Formula & System & Theory & Remark & Transition level above the valence band top at a hydrostatic volume change of -1.5% (0/-2) [eV] & Transition level above the valence band top at a hydrostatic volume change of +1.5% (0/-2) [eV] & Transition level above the valence band top at -2% biaxial strain in the (001) plane (0/-2) [eV] & Transition level above the valence band top at +2% biaxial strain in the (001) plane (0/-2) [eV] & Transition level above the valence band top at -1% strain under uniaxial stress along [100] in the most favourable orientation (0/-2) [eV] & Transition level above the valence band top at +1% strain under uniaxial stress along [100] in the most favourable orientation (0/-2) [eV] \\
\hline
zircon (ZrSiO$_{4}$) & La$_\text{Zr}$–P$_\text{Si}$ complex, most stable configuration of each charge state & HSE & its two charges lie on unlike sites or axes; not checked against measurements & 5.937 & 5.784 & 5.863 & 5.856 & 5.864 & 5.861 \\